Computed values

lanthanum mercury technetium oxide LaHgTc₂O₈ [P3̄m1, #164]
functional: r²SCAN+rVV10
unsigned quadrupole coupling constant (QCC) of Hg: 18.2 MHz
frequency of the uppermost Hg NQR line: 9.11 MHz
electric field gradient (EFG) Vzz at technetium nuclei: -0.12 ×10²¹ V/m²
unsigned quadrupole coupling constant (QCC) of Tc: 0.365 MHz
frequency of the uppermost Tc NQR line: 0.061 MHz

scandium iridium oxide ScIr₂O₆ [P3̄1m, #162]
functional: DFT (r2SCAN)
unsigned quadrupole coupling constant (QCC) of Ir: 150 MHz
frequency of the uppermost Ir NQR line: 74.9 MHz

CaIrGa3Al [Pmma]
functional: DFT (r2SCAN)
unsigned quadrupole coupling constant (QCC) of Ir: 38.1 MHz
frequency of the uppermost Ir NQR line: 20.9 MHz

sodium mercury nickel fluoride Na₂HgNiF₆ [P2₁/c, #14]
functional: r²SCAN+U
unsigned quadrupole coupling constant (QCC) of Hg: 109 MHz
frequency of the uppermost Hg NQR line: 60.3 MHz

intermetallic La₆NiIr₂ [P2₁/c, #14]
functional: DFT (r2SCAN)
unsigned quadrupole coupling constant (QCC) of Ir: 502 MHz
frequency of the uppermost Ir NQR line: 252 MHz

barium iridium tin nitride Ba₂IrSnN [P4/mmm, #123]
functional: r²SCAN+rVV10
unsigned quadrupole coupling constant (QCC) of Ir: 1239 MHz
frequency of the uppermost Ir NQR line: 619 MHz

barium osmium oxide BaOs₂O₈ [C2/m, #12]
functional: r²SCAN+rVV10
unsigned quadrupole coupling constant (QCC) of Os: 225 MHz
frequency of the uppermost Os NQR line: 124 MHz

barium gold gallium germanide BaAuGaGe₂ [I4̄m2, #119]
functional: DFT (r2SCAN)
unsigned quadrupole coupling constant (QCC) of Au: 93.0 MHz
frequency of the uppermost Au NQR line: 46.5 MHz

Sc2IrPd3Si4 [P-4m2]
functional: DFT (r2SCAN)
unsigned quadrupole coupling constant (QCC) of Ir: 129 MHz
frequency of the uppermost Ir NQR line: 64.4 MHz

calcium ruthenium platinum silicide Ca₂RuPt₃Si₄ [P4̄m2, #115]
functional: DFT (r2SCAN)
unsigned quadrupole coupling constant (QCC) of Ru: 14.8 MHz
frequency of the uppermost Ru NQR line: 4.43 MHz

ScAuZn11 [C2/m]
functional: DFT (r2SCAN)
unsigned quadrupole coupling constant (QCC) of Au: 73.3 MHz
frequency of the uppermost Au NQR line: 41.6 MHz

intermetallic Cu₃Au [P6₃/mmc, #194]
functional: DFT (r2SCAN)
unsigned quadrupole coupling constant (QCC) of Au: 50.1 MHz
frequency of the uppermost Au NQR line: 25.1 MHz

C₁₆H₂₀AuN₄NaO₄S₆ [P1̄, #2]
functional: r²SCAN+rVV10
unsigned quadrupole coupling constant (QCC) of Au: 245 MHz
frequency of the uppermost Au NQR line: 132 MHz

Ca2LaIr [Pnma]
functional: DFT (r2SCAN)
unsigned quadrupole coupling constant (QCC) of La: 18.9 MHz
frequency of the uppermost La NQR line: 4.06 MHz
electric field gradient (EFG) Vzz at iridium nuclei: -22.6 ×10²¹ V/m²
Ir quadrupolar asymmetry parameter ηQ: 0.73
unsigned quadrupole coupling constant (QCC) of Ir: 447 MHz
frequency of the uppermost Ir NQR line: 242 MHz

C₁₀H₁₆Br₃HgN [P1̄, #2]
functional: r²SCAN+rVV10
unsigned quadrupole coupling constant (QCC) of Hg: 284 MHz
frequency of the uppermost Hg NQR line: 150 MHz

intermetallic BaAu₂ [I4₁/amd, #141]
functional: DFT (r2SCAN)
unsigned quadrupole coupling constant (QCC) of Au: 432 MHz
frequency of the uppermost Au NQR line: 222 MHz